Calculated properties

| Formula | Symmetry | Case | Functional | Remark | Result |
|---|---|---|---|---|---|
| CaCd2As2 | P-3m1 | neutral Ca vacancy, 30-atom cell, from the pure elements | LDA | doubtful: it includes the strain energy of another functional's geometry | formation energy 4.45 eV |
| Janus PtSSe | - | ultrathin sheet, 3 layers | PBE+D3(BJ) | - | mean distance to the nearest neighbour 2.448 Å; height between the outermost atoms 12.13 Å; mean spacing of the layers 4.798 Å |